Computed values

β-Si3N4 (P63/m), Re on Si's site | HSE06 hybrid DFT | zero-phonon line energy E$_{ZPL}$ for capture of a hole by the defect with charge -1: 3.47 eV | reorganization energy for hole capture by the q = -1 defect: 0.65 eV | mean phonon energy ħω for hole capture at q = -1: 97 meV | lower bound on the electron–phonon coupling strength (Huang–Rhys S) for hole capture at defect charge -1: 6.7 | classical activation barrier to radiationless hole capture at a centre of charge -1: 3.08 eV | PL band maximum ħω_max for radiative capture of a VBM hole in charge state -1: 2.82 eV
HfO$_{4}$Si (I4$_{1}$/amd, no. 141), Nb-for-Hf substitution (Nb$_{\mathrm{Hf}}$) | DD-RSH-CAM (remark: this method missed its lab check on levels) | zero-phonon line energy E$_{ZPL}$ for capture of a hole by the defect with charge 0: 4.56 eV | reorganization energy for hole capture by the q = 0 defect: 0.97 eV | mean phonon energy ħω for hole capture at q = 0: 96 meV | lower bound on the electron–phonon coupling strength (Huang–Rhys S) for hole capture at defect charge 0: 10.0 | classical activation barrier to radiationless hole capture at a centre of charge 0: 3.34 eV | PL band maximum ħω_max for radiative capture of a VBM hole in charge state 0: 3.59 eV
3C-CSi (F-43m, no. 216), Mo-for-Si substitution (Mo$_{\mathrm{Si}}$) | HSE06 hybrid DFT | zero-phonon line energy E$_{ZPL}$ for capture of a hole by the defect with charge 0: 1.28 eV | reorganization energy for hole capture by the q = 0 defect: 0.31 eV | mean phonon energy ħω for hole capture at q = 0: 93 meV | lower bound on the electron–phonon coupling strength (Huang–Rhys S) for hole capture at defect charge 0: 3.3 | classical activation barrier to radiationless hole capture at a centre of charge 0: 0.76 eV | PL band maximum ħω_max for radiative capture of a VBM hole in charge state 0: 0.97 eV
2H-WS2 (P63/mmc), Sr on W's site | DD-RSH-CAM (remark: not converged with the cell's size; a lower state may be missing) | zero-phonon line energy E$_{ZPL}$ for capture of a hole by the defect with charge -2: 0.86 eV | reorganization energy for hole capture by the q = -2 defect: 0.06 eV | PL band maximum ħω_max for radiative capture of a VBM hole in charge state -2: 0.79 eV | emission bandwidth at 300 K for hole capture by a center of charge -2: 0.14 eV
ZrO2 (P42/nmc), interstitial Ar | r2SCAN with HSE06 band edges (remark: a lower state may be missing; the carriers may be the host's own; an unsure finite-size correction) | ZPL of the conduction-band-to-defect transition (initial charge state +4): 3.74 eV | relaxation energy E$_{rel}$ (electron capture, initial charge +4): 3.08 eV | mean energy of the phonons coupled to electron capture by a center of charge +4: 37 meV | lower limit on the Huang–Rhys factor for electron capture by a center of charge +4: 83.8 | classical ΔE$_{b}$ for nonradiative electron capture at charge +4: 0.04 eV
tetragonal HfO$_{2}$, Ni interstitial defect (Ni$_{\mathrm{i}}$) | HSE06 hybrid DFT (remark: a lower state may be missing; this method missed its lab check on levels) | zero-phonon line energy E$_{ZPL}$ for capture of a hole by the defect with charge +1: 3.66 eV | reorganization energy for hole capture by the q = +1 defect: 1.48 eV | mean phonon energy ħω for hole capture at q = +1: 51 meV | lower bound on the electron–phonon coupling strength (Huang–Rhys S) for hole capture at defect charge +1: 29.2 | classical activation barrier to radiationless hole capture at a centre of charge +1: 0.81 eV | PL band maximum ħω_max for radiative capture of a VBM hole in charge state +1: 2.18 eV
zinc blende AlAs, Fe interstitial defect (Fe$_{\mathrm{i}}$) | r2SCAN with HSE06 band edges (remark: a lower state may be missing) | zero-phonon line energy E$_{ZPL}$ for capture of a hole by the defect with charge 0: 1.33 eV | reorganization energy for hole capture by the q = 0 defect: 0.22 eV | mean phonon energy ħω for hole capture at q = 0: 39 meV | lower bound on the electron–phonon coupling strength (Huang–Rhys S) for hole capture at defect charge 0: 5.6 | classical activation barrier to radiationless hole capture at a centre of charge 0: 1.39 eV | emission bandwidth at 300 K for hole capture by a center of charge 0: 0.27 eV
Ta3N5 (Cmcm), B on N's site, on the 4c site with 4 Ta neighbours at a mean 2.14 Å | r2SCAN with HSE06 band edges (remark: an unsure finite-size correction) | zero-phonon line energy E$_{ZPL}$ for capture of a hole by the defect with charge +5: 1.23 eV | reorganization energy for hole capture by the q = +5 defect: 0.73 eV | mean phonon energy ħω for hole capture at q = +5: 48 meV | lower bound on the electron–phonon coupling strength (Huang–Rhys S) for hole capture at defect charge +5: 15.1 | classical activation barrier to radiationless hole capture at a centre of charge +5: 0.09 eV
Al$_{3}$N$_{4}$Y (Cm, no. 8), Ni-for-Y substitution (Ni$_{\mathrm{Y}}$), an ordered alloy | DD-RSH-CAM (remark: this method missed its lab check on levels) | ZPL of the conduction-band-to-defect transition (initial charge state 0): 2.41 eV | relaxation energy E$_{rel}$ (electron capture, initial charge 0): 0.80 eV | mean energy of the phonons coupled to electron capture by a center of charge 0: 85 meV | lower limit on the Huang–Rhys factor for electron capture by a center of charge 0: 9.4 | classical ΔE$_{b}$ for nonradiative electron capture at charge 0: 0.81 eV | vertical emission energy for radiative electron capture by the 0 state: 1.61 eV
alpha-Ga2O3 (R-3c), interstitial Mo | DD-RSH-CAM (remark: a lower state may be missing; the guest may have taken a host atom's site; this method missed its lab check on levels) | zero-phonon line energy E$_{ZPL}$ for capture of a hole by the defect with charge +3: 3.31 eV | reorganization energy for hole capture by the q = +3 defect: 1.16 eV | mean phonon energy ħω for hole capture at q = +3: 75 meV | lower bound on the electron–phonon coupling strength (Huang–Rhys S) for hole capture at defect charge +3: 15.4 | classical activation barrier to radiationless hole capture at a centre of charge +3: 1.01 eV | PL band maximum ħω_max for radiative capture of a VBM hole in charge state +3: 2.16 eV
rutile MgF2 (P42/mnm), W on Mg's site | DD-RSH-CAM | ZPL of the conduction-band-to-defect transition (initial charge state +2): 7.56 eV | relaxation energy E$_{rel}$ (electron capture, initial charge +2): 1.83 eV | mean energy of the phonons coupled to electron capture by a center of charge +2: 76 meV | lower limit on the Huang–Rhys factor for electron capture by a center of charge +2: 24.0 | classical ΔE$_{b}$ for nonradiative electron capture at charge +2: 4.48 eV | vertical emission energy for radiative electron capture by the +2 state: 5.73 eV
wurtzite BeO (P6$_{3}$mc, no. 186), P-for-O substitution (P$_{\mathrm{O}}$) | r2SCAN with HSE06 band edges (remark: this method missed its lab check on levels) | ZPL of the conduction-band-to-defect transition (initial charge state 0): 5.04 eV | relaxation energy E$_{rel}$ (electron capture, initial charge 0): 1.15 eV | mean energy of the phonons coupled to electron capture by a center of charge 0: 110 meV | lower limit on the Huang–Rhys factor for electron capture by a center of charge 0: 10.5 | classical ΔE$_{b}$ for nonradiative electron capture at charge 0: 3.29 eV | emission FWHM at 300 K for electron capture in charge state 0: 0.85 eV